DFT results

| crystal | symmetry | system | method | remark | result | experiment |
|---|---|---|---|---|---|---|
| La3Ga2Al2Cl | Cm | - | MACE-MPA-0 (machine-learned potential) | without LO-TO splitting | highest phonon wavenumber at q = 0 (without LO–TO splitting) 288 cm⁻¹ | - |
| selenium (Se) | No. 152 | +1% biaxial strain in the (0001) plane | PET-MAD-S 1.6+D3(BJ) (machine-learned potential) | doubtful: it relaxed to a cell whose proportions differ from the given one's by over 8% | strain-induced change in total energy 0.283 meV per atom; average of the two in-plane principal stresses (tension taken as positive) 0.157 GPa | - |
| InAlPSb | No. 156 | - | PBE | - | D_calc 4.364 g/cm³; mean NN distance 2.548 Å; a-axis lattice constant 4.283 Å; c-axis lattice parameter 21.16 Å; ⟨d⟩ from the Al site to its 4 NNs 2.537 Å | - |
| ZrSeTe | P63mc | - | vdW-DF-cx | doubtful | DOS within ~0.2 eV of EF 0.199 states/eV per atom | - |
| face-centered cubic cobalt | - | - | PBEsol | - | magnetic moment per atom 1.63 Bohr magnetons per atom | saturation moment per atom 1.7 μB (fcc, bulk phase value) |
| Al2NP | No. 160 | -3% uniaxial strain along [1-100] | PBE+D3 | - | V/N 15.0 A^3/atom | - |
| Cd5S2Se2Te | No. 119 | at 0.5 GPa | PET-MAD-S 1.6 (machine-learned potential) | - | V/N 28.3 A^3/atom | - |
| KSrNiO3 | No. 64 | - | PBE+U | - | magnetic moment per atom 0.00 Bohr magnetons per atom | - |
| CsNbWO6 | No. 74 | +3% biaxial strain in the (100) plane | PBE | - | me* 0.82 m₀ | - |
| Ga2AlSb3 | No. 119 | - | MACE-MPA-0 (machine-learned potential) | - | formation energy from the elements -0.17 eV atom⁻¹ | - |
| boron nitride (BN) | - | 2D sheet | SCAN | - | me* 0.93 m₀ | - |
| PtRu3 | No. 166 | - | PBE | - | DOS within ~0.2 eV of EF 0.989 states/eV per atom; average Fermi velocity 5.234 10⁵ m/s | - |
| GaTa | No. 65 | -1.5% uniaxial strain along [010] | PBE | without LO-TO splitting | highest phonon wavenumber at q = 0 (without LO–TO splitting) 224 cm⁻¹ | - |
| Na4AgF3Br2 | Immm | +2% uniaxial strain along [010] | PBE0+D4 | - | computed bandgap 3.69 eV | - |
| Cd2SSe | P63mc | on the lattice of Hg2SSe | HSE06 | - | computed direct band gap 1.663 eV | - |
| RhPtAl2 | No. 123 | - | SevenNet-0 (machine-learned potential) | doubtful: it relaxed to a cell whose proportions differ from the given one's by over 8% | formation energy from the elements -1.07 eV atom⁻¹ | - |
| CdZn4S5 | No. 156 | -2% biaxial strain in the (0001) plane | r²SCAN | - | V/N 20.1 A^3/atom | - |
| HfZr7N8 | No. 139 | - | PET-OMat-S (machine-learned potential) | - | lowest q = 0 optical phonon frequency ν_opt (minus sign if imaginary) 120.3 cm⁻¹ | - |
| RbIn3Se2 | No. 164 | on the lattice of RbAu3Se2 | PBEsol | without LO-TO splitting | highest phonon wavenumber at q = 0 (without LO–TO splitting) 168 cm⁻¹ | - |
| PbVGe2 | No. 123 | - | r²SCAN | - | DOS within ~0.2 eV of EF 0.458 states/eV per atom; average Fermi velocity 5.044 10⁵ m/s; electron spin polarization in an energy window around EF 16.56 %; maximum spin magnetic moment on a single atom 1.827 μB | - |
| Sn3GeO8 | No. 47 | - | PBE | - | computed bandgap 0.45 eV | - |
| Cs3Bi | Fm-3m | - | r²SCAN | - | isotropic Poisson ratio (VRH) 0.300 | - |
| Cd2Hg3S3Se2 | R3m | - | PBEsol | - | formation energy from the elements -0.35 eV atom⁻¹ | - |
| EuLiO2 | No. 166 | - | r²SCAN | - | magnetic moment per atom 1.50 Bohr magnetons per atom | - |